Calculated properties

At the PBEsol level, Cr substituting for Cu (2-fold site) in Cu4O3 [I41/amd] (1 in 16) (remark: doubtful: it relaxed to a cell whose proportions differ from the given one's by over 8%) shows a N(E) within ~0.4 eV of E_F of 0.420 states/eV per atom, a spin polarization ratio near the Fermi energy of 14.35 %, a M_tot per cell of 4.08 μB and a largest on-site spin moment of 2.808 μB.
At the optB88-vdW level, a neutral Te monovacancy (V_Te) (site 2 of 2) in PtLa8As3Te4 [R-3m] (32-atom cell, μ_i = μ_i(pure element)) (remark: doubtful: it includes the strain energy of another functional's geometry) shows a defect formation energy of 4.09 eV.